DFT results

Compound; Space group; System; Method; Remark; Result
rock-salt InP; -; -; SG4; -; density of states within about 0.4 eV of the Fermi energy 0.497 states/eV per atom
Al3B2N5; R3m; neutral N vacancy (site 2 of 5), 40-atom cell, from the pure elements; r²SCAN+rVV10; -; E_form 4.67 eV
Pd6NiCu; No. 12; neutral palladium monovacancy (next to 3 Cu, 1 Ni and 8 Pd), pure-element reservoirs, 32-atom supercell; WC; doubtful: it includes the strain energy of another functional's geometry; E_form 1.69 eV
MnRuIrGe; No. 216; (110) slab, 8.5 Å thin film; r²SCAN+rVV10; -; "density of states within about 0.2 eV of the Fermi energy 0.623 states/eV per atom; spin polarization near E_F 34.82 %; largest local magnetic moment (spin contribution) 4.073 μ_B"